Simulation summary

| crystal | symmetry | functional | remark | energy of mixing from AgIn2Sn2 and CuIn2Sn2 in the Fmm2 structure [meV/atom] |
|---|---|---|---|---|
| Cu-Ag-In-Sn compound CuAgIn4Sn4 | Amm2, #38 | HSE | doubtful: the cell and its end members may not have kept one structure | 9.843 |